Computed values

Within harmonic transition-state theory on rev-vdW-DF2, the bond scission of adsorbed CH3C(CH2)CH3 that gives CH3C(CH2)CH2* and H* on molybdenum (110) (remark: this method missed its lab check on barriers) is found to have a log10 of the forward rate constant in s⁻¹ (200 °C) of 9.7, a log10 of the forward rate constant in s⁻¹ (300 °C) of 10.3, a log10 of the forward rate constant in s⁻¹ (400 °C) of 10.7, a log10 of the backward rate constant in s⁻¹ (300 °C, per site at unit coverages) of 1.8 and a log10 of the reaction probability per collision from the gas (300 °C) of 0.0.